At the r²SCAN level, InAl2P2As in I-4m2 shows a mean atomic volume of 22.9 Å³ per atom.

According to WC, AgGa2AsS2 in F222, No. 22 has a mean atomic volume of 22.1 Å³ per atom.

At the DFT-LDA level, zircon-type ScAsO4 in I41/amd, No. 141 shows a mean atomic volume of 11.2 Å³ per atom.

According to rSCAN, Al4P2BiAs in I-4 has a mean atomic volume of 23.5 Å³ per atom.

At the r²SCAN level, La2ZnAg7 in Amm2, No. 38 shows a mean atomic volume of 22.3 Å³ per atom.

According to r²SCAN, TiAuAl in F-43m has a mean atomic volume of 18.6 Å³ per atom.

At the PET-OMat-S (machine-learned potential) level, EuFe2Si2 in I4/mmm, No. 139 shows a mean atomic volume of 15.8 Å³ per atom.

At the WC level, SiC3O8 in C2 shows a mean atomic volume of 9.9 Å³ per atom.

According to r²SCAN, Hg3TeSe2 in Cmc21, No. 36 has a mean atomic volume of 31.6 Å³ per atom.

According to AM05, Sr4Ag3AuBi4 in P-43m has a mean atomic volume of 30.0 Å³ per atom.

According to MACE-MPA-0 (machine-learned potential), TiRu4Si2Ge in Pmmm, No. 47 has a mean atomic volume of 13.3 Å³ per atom.

At the r²SCAN level, CrAsTe in Pca21, No. 29 shows a mean atomic volume of 21.8 Å³ per atom.

At the MACE-MPA-0 (machine-learned potential) level, K2CdPbO4 in P2/m shows a mean atomic volume of 16.2 Å³ per atom.

According to MACE-MPA-0 (machine-learned potential), Ba2UCoO6 in Fm-3m, No. 225 has a mean atomic volume of 15.2 Å³ per atom.

At the GGA-PBEsol level, Ti2Ge in I4/mmm shows a mean atomic volume of 15.7 Å³ per atom.

At the GGA-PBEsol level, NiTeO in P4/nmm, No. 129 shows a mean atomic volume of 17.3 Å³ per atom.

At the GGA-PBEsol level, Y6Ru8BiSb in P2/m shows a mean atomic volume of 18.3 Å³ per atom.

According to r²SCAN, Tl2LiAgBr2Cl2 in Pmm2, No. 25 has a mean atomic volume of 28.3 Å³ per atom.

According to r²SCAN, Mg7In2 in P-31m, No. 162 has a mean atomic volume of 22.7 Å³ per atom.

At the SevenNet-0 (machine-learned potential) level, TiNb5W2Co4 in I4/mmm shows a mean atomic volume of 15.3 Å³ per atom.

At the PET-OMAD-S (machine-learned potential) level, Ta5Mo in Cmmm, No. 65 shows a mean atomic volume of 17.2 Å³ per atom.

According to MACE-MPA-0 (machine-learned potential), URe3O12 in Im-3m, No. 229 has a mean atomic volume of 14.8 Å³ per atom.

According to GGA-PBEsol, ScZrRuIr in F-43m, No. 216 has a mean atomic volume of 16.6 Å³ per atom.

According to r²SCAN, Ba2Hf3O8 in C2/m has a mean atomic volume of 16.3 Å³ per atom.

At the r²SCAN level, AlVO4 in Cmcm, No. 63 shows a mean atomic volume of 10.8 Å³ per atom.

At the GGA-PBEsol level, InAl3P3As in Pm, No. 6 shows a mean atomic volume of 22.2 Å³ per atom.

According to MACE-MPA-0 (machine-learned potential), Co3PdNi in Cmcm, No. 63 has a mean atomic volume of 12.0 Å³ per atom.

At the r²SCAN level, ZrTaNbN in P4/nmm, No. 129 shows a mean atomic volume of 15.4 Å³ per atom.

According to GGA-PBEsol, Bi8S9O3 in P1, No. 1 has a mean atomic volume of 23.7 Å³ per atom.

At the GGA-PBEsol level, LaY2PS2 in P1, No. 1 shows a mean atomic volume of 22.4 Å³ per atom.

At the r²SCAN level, FePt2Pd2Ni3 in P2/m, No. 10 shows a mean atomic volume of 13.4 Å³ per atom.

At the MACE-MPA-0 (machine-learned potential) level, CuSbTe in Pnma, No. 62 shows a mean atomic volume of 29.6 Å³ per atom.